First-principles data

| Crystal | Space group | Theory | Energy of mixing from GeSi2N4 and GeSn2N4 in the Pm structure [meV/atom] |
|---|---|---|---|
| Ge<sub>2</sub>SnSi<sub>3</sub>N<sub>8</sub> | Pm | PBEsol | 89.42 |